Computed values

hybrid DFT (HSE06) run on K2Hg7 in P-3m1, no. 164, crystal structure from r2SCAN finished: average Fermi velocity = 8.86 ×10⁵ m/s
DFT (PBEsol) run on ZrNiSi in Pnma, no. 62, r2SCAN-optimized geometry with lattice parameters b < a < c finished: average Fermi velocity = 2.38 ×10⁵ m/s
DFT (r2SCAN) run on Nb3Rh in Pm-3n, r2SCAN structure finished: average Fermi velocity = 4.49 ×10⁵ m/s
r2SCAN + spin-orbit coupling run on Au2TiAl in Fm-3m, no. 225, crystal structure from r2SCAN (remark: the lattice has imaginary phonons at 295 K in one or more functionals) finished: average Fermi velocity = 5.80 ×10⁵ m/s